DFT results

Mn2GaGe (100) surface (No. 139) | r2SCAN | work function 4.32 eV